Calculated properties

PBE+U gives hexagonal V<sub>2</sub>Cs<sub>4</sub>O<sub>7</sub> [P6<sub>3</sub>/mmc] a formation energy from the elements of -2.37 eV atom⁻¹.